Calculated properties

crystal & symmetry & theory & volume [Å³/atom] \\
\hline
rhombohedral BaCuAl4Si2 & R-3m & r2SCAN & 21 \\
Ca2Cu6Pt7AuO24 & P-1 & r2SCAN+U & 11 \\